Computed values

PBEsol predicts that tetragonal Co3Al2Si (P4/mmm) (compare: elements) has a band gap calculated with the PBEsol functional of 0.00 eV.

PBEsol gives orthorhombic Ti5Ge4 (Pnma) (compare: mixture) a band gap calculated with the PBEsol functional of 0.00 eV.

PBEsol predicts that cubic TiW3 (Fm-3m) (compare: mixture) has a band gap calculated with the PBEsol functional of 0.00 eV.